Simulation summary

Compound & System & Functional & Remark & Result \\
\hline
gaseous RuH(CH3)(chd)(CO)2 & chd: 1,3-cyclohexadiene & ωB97X-D3(BJ) & a species has a lower, rearranged form & electric dipole moment 3.35 D \\
low-density amorphous InGaZnO$_{4}$ (4.75 g/cm³) & O atom (bonded to 2 In, 1 Ga and 1 Zn; 3.20 Å from the defect) at an O vacancy (charge +2; the missing O was bonded to 2 In and 1 Ga; nearest metals Ga at 1.7 Å, In at 2.5 Å, In at 2.7 Å, Zn at 3.1 Å and In at 3.4 Å) & HSE06 on r2SCAN geometries & such values missed their lab check; a learned potential made the glass & nuclear quadrupole coupling constant C_Q of ¹⁷O -2.26 MHz \\
interstitial H in amorphous In-Ga-Zn-O with an In:Ga:Zn atomic ratio of 10:1:1 & sample-averaged & r2SCAN & a learned potential made the glass; not checked against measurements; the RPA puts such levels lower in energy; some of its traps are shallow in r2SCAN, and may ionise in a larger cell & E$_{C}$ − ε(+1/-1) with each charge state at its lowest-energy site -1.20 eV \\
thiophene adsorbed on amorphous Si3N4 with 4.3 NH2 and 4.3 NH per nm² & non-dissociative adsorption, θ = 0.86 nm⁻² & rev-vdW-DF2//r2SCAN+rVV10 & not checked against measurements; one small patch, and a learned potential made the glass; the surface is metastable, as it has a lower form & ΔE$_{ads}$ (negative means binding) -0.49 eV \\